At the r2SCAN level, TaFeGa (Imma) shows an interband ε2 (0.5 eV) of 61, an interband ε2 (0.75 eV) of 44, an interband ε2 (1 eV) of 35, an interband ε2 (1.25 eV) of 30, an interband ε2 (1.5 eV) of 26 and an interband ε2 (2 eV) of 21. According to r2SCAN, tetragonal Pt9PdMn2 (P4/mmm) has a net moment of 0.00 μB/atom. According to r²SCAN+rVV10, orthorhombic GeTe (Pmmn) has an energy of formation of -0.02 eV/atom. Experimentally, GeTe (R3m) has a formation enthalpy of -7.8 kcal/mol, or -0.169 eV/atom (298 K). According to r2SCAN, ScHfAu2Ga2 (P-6m2) has a states at the Fermi level per eV per atom of its element (Sc 3d) of 1.09, a states at the Fermi level per eV per atom of its element (Hf 5d) of 1.53, a states at the Fermi level per eV per atom of its element (Au 5d) of 0.13, a states at the Fermi level per eV per atom of its element (Ga 4s) of 0.020 and a states at the Fermi level per eV per atom of its element (Ga 4p) of 0.33. According to r²SCAN+rVV10, tetragonal Pa2NaRbS5 (I4/mcm) has a states at the Fermi level per eV per atom of its element (Pa 6d) of 0.10, a states at the Fermi level per eV per atom of its element (Pa 5f) of 0.69 and a states at the Fermi level per eV per atom of its element (S 3p) of 0.018. According to r2SCAN, Ti12GaSn3 (Pmmm) has a volume of 17.7 Å³/atom. At the r2SCAN level, YbAlPO (Pmc21) shows an energy above hull of 125 meV/atom, a cohesive energy of 4.99 eV/atom, a density of 5.51 g/cm³ and a formation energy with spin-orbit coupling of -2.015 eV/atom. At the r²SCAN+rVV10 level, tetragonal PaBr4 (I4_1/amd) shows an energy of formation of -1.68 eV/atom. In the lab, it shows a formation enthalpy of -824 kJ/mol (298 K). According to r2SCAN, hexagonal Cd2Lu (P6/mmm) has a mean Bader basin volume (Lu) of 17.8 Å³ and a mean Bader basin volume (Cd) of 25.7 Å³. According to r2SCAN, orthorhombic MnCa3P3 (Imm2) has an electrons per atom (filled shells, Mn 3d) of 5.6, a band centre from the Fermi level (filled shells, Mn 3d) of -3.12 eV, an electrons per atom (filled shells, P 3p) of 4.7 and a band centre from the Fermi level (filled shells, P 3p) of -2.01 eV. According to r2SCAN, monoclinic Au8GeSb2 (C2/m) has a states at the Fermi level of 0.30 per eV per atom. According to r2SCAN, trigonal CsSbTeO6 (P312) has a distance to the next valence band of 0.06 eV.